Simulation summary

Within PBE, barium antimonate (BaSb2O6) in P-31m is found to have a calculated Eg of 3.11 eV.
Mg4SSeTe2 in Cm was studied in PBEsol, where its formation energy from the elements equals -1.03 eV per atom.
Within r2SCAN, lanthanum niobate (LaNbO4) in P-4m2 (same cell size and shape as YNbO4) is found to have a mean nearest-neighbour distance of 2.137 angstrom and an average distance from the La site to its 4 nearest neighbors of 2.270 angstrom.
PbPd2O3 in Cmmm was studied in WC (remark: doubtful: it includes the strain energy of another functional's geometry), where its formation energy from the elements equals -0.43 eV per atom.
Within optB88-vdW, GeSiC2 in R3m is found to have an average electron effective mass of 0.32 mₑ.
SrAuAs in P63/mmc (+3% biaxial strain parallel to (10-10), zero out-of-plane strain) was studied in r2SCAN (remark: without LO-TO splitting), where its top zone-centre optical mode equals 137 cm⁻¹.
Within r2SCAN+D4, Cu4SiCS6 in C2 (remark: doubtful: it includes the strain energy of another functional's geometry) is found to have a formation energy from the elements of -0.23 eV per atom.
Within HSE06@PBE, MgZnSiO4 in C2/m (-1% uniaxial strain along [010]) is found to have a calculated direct gap Eg,dir of 5.343 eV.
Within PBE+D3, SrAl3Ga in Cmme is found to have a formation energy from the elements of -0.30 eV per atom.
V6PbO15 in Cm was studied in PBE+U, where its formation energy from the elements equals -2.29 eV per atom.
HfSiP2Cl2 in Pm (pressure: 0.5 GPa) was studied in LDA+SOC, where its electronic density of states near the Fermi level (within about 0.2 eV) equals 0.147 states/eV per atom.
Mg2PdZn in P4/mmm (-3% uniaxial deformation along [110]) was studied in LDA (remark: doubtful), where its average electron speed at the Fermi level equals 8.673 10⁵ m/s and its strain energy Es equals 5.065 meV per atom.
HfNb2N3 in I4/mmm (+1% uniaxial deformation along [001]) was studied in PBEsol, where its average lateral strain equals -0.135 %.
Within LDA, Ba2YInSe5 in Cmc21 (remark: doubtful: it includes the strain energy of another functional's geometry) is found to have a formation energy from the elements of -1.76 eV per atom.
AgGaSeS in I212121 ((001)-plane biaxial strain: -2%) was studied in r2SCAN, where its reciprocal of the direction-averaged inverse hole effective mass equals 0.414 mₑ, its strain energy Es equals 3.570 meV per atom and its mean in-plane normal stress in the tension-positive convention equals -1.211 GPa.
Y3Pt2Ga9 in Immm ((100)-plane biaxial strain: -0.5%) was studied in PBE, where its atomic volume equals 18.6 Å³/atom.
Within MACE-MPA-0 (machine-learned potential), Li2MgSi2O6 in R-3 is found to have a lowest Γ-point phonon frequency excluding acoustic modes (imaginary reported as negative) of 85.91 cm⁻¹.
Within LDA, Lu2CoRu5B4 in Cmmm is found to have an electronic density of states near the Fermi level (within about 0.4 eV) of 0.648 states/eV per atom.
Within MACE-MPA-0 (machine-learned potential), MgCrF4 in Cmmm (remark: without LO-TO splitting) is found to have a top zone-centre optical mode of 473 cm⁻¹.
Within rev-vdW-DF2, PbGeAs2 in R3m is found to have an electronic density of states near the Fermi level (within about 0.2 eV) of 0.153 states/eV per atom and an average electron speed at the Fermi level of 3.218 10⁵ m/s.
Within HSE06@PBE, rubidium hexaiodotellurate (Rb2TeI6) in Fm-3m (same cell size and shape as Cs2TeI6) is found to have a calculated direct gap Eg,dir of 2.257 eV.
Al3InN4 in Pm-3m (pressure: 3 GPa) was studied in LDA, where its lattice parameter a equals 4.207 angstrom, its volumetric mass density equals 5.614 g/cm3, its mean nearest-neighbour distance equals 2.104 angstrom, its minimum distance from Al to its nearest neighbors equals 2.104 angstrom, its maximum first-shell bond length around aluminum equals 2.104 angstrom and its ΔV/V0 equals -1.168 %.
Within r2SCAN, rock-salt cesium chloride (pressure: 1 GPa) is found to have a m.p. of 947.0 K. Measurements on CsCl (NaCl type, Fm-3m) at ambient pressure find a melting point of 918 K.
MgEu in Pm-3m (-3% uniaxial strain along [001]) was studied in r2SCAN, where its magnetization M equals 3.64 μ_B/atom.